crystal	symmetry	case	method	remark	result
monoclinic HfZr4O	C2/c	-	RPBE	-	E_ads(H) from RPBE -0.942 eV
cubic YZr3N4(1 0 0) surface	Pm-3m	-	RPBE	-	E_ads(H) from RPBE -0.32 eV; RPBE Ead(OH) -1.50 eV; RPBE ΔΔE_ads (H − OH) 1.18 eV
Ho2Cu2Zn	P4/mbm	(201) surface	RPBE	-	E_ads(H) from RPBE -0.641 eV; RPBE Ead(CO) -1.09 eV; RPBE ΔΔE_ads (H − CO) 0.45 eV
monoclinic La2Re2Si2C(0 0 1) surface	C2/m	-	RPBE	-	E_ads(H) from RPBE -0.42 eV
trigonal PdPtBi2(11-20) surface	P-3m1	-	RPBE	-	E_ads(H) from RPBE -0.10 eV
cubic CaIn(1 1 0) surface	Pm-3m	-	RPBE	-	E_ads(H) from RPBE -0.21 eV
tetragonal Zr3P(1 1 0) surface	P4_2/n	-	RPBE	-	E_ads(H) from RPBE -0.81 eV
hexagonal Ni2Ge	P6_3/mmc	-	RPBE	-	E_ads(H) from RPBE -0.09 eV; E_ads(S) from RPBE -1.253 eV; RPBE adsorption energy of H relative to that of S 1.16 eV
orthorhombic Tc2FeSn3(0 0 1) surface	Cmmm	-	RPBE	-	E_ads(H) from RPBE -0.71 eV; E_ads(N) from RPBE -0.81 eV; RPBE adsorption energy of H relative to that of N 0.10 eV
Hf5Ge2Si2	Cmce	(100) surface	RPBE	-	E_ads(H) from RPBE -0.73 eV; RPBE Ead(OH) -1.67 eV; RPBE ΔΔE_ads (H − OH) 0.93 eV
Li2Pd2Al	R-3m	(0001) surface	RPBE	-	E_ads(H) from RPBE -0.31 eV; E_ads(S) from RPBE -1.628 eV; RPBE adsorption energy of H relative to that of S 1.31 eV
tetragonal ZrNi4P2	P4_2/mnm	-	RPBE	-	E_ads(H) from RPBE -0.61 eV; RPBE Ead(CH3) 0.58 eV; RPBE ΔΔE_ads (H − CH3) -1.19 eV
hexagonal LaHg2(10-11) surface	P6/mmm	-	RPBE	relaxed again to a volume 9% larger than its try's	E_ads(H) from RPBE -0.03 eV
monoclinic Zr6N5	C2/m	-	RPBE	-	E_ads(H) from RPBE -0.476 eV
trigonal ZrAl4C4(0001) surface	P-3m1	-	RPBE	-	E_ads(H) from RPBE -0.45 eV
orthorhombic Y3Ni(0 1 0) surface	Pnma	-	RPBE	-	E_ads(H) from RPBE -1.00 eV; RPBE Ead(OH) -2.42 eV; RPBE ΔΔE_ads (H − OH) 1.42 eV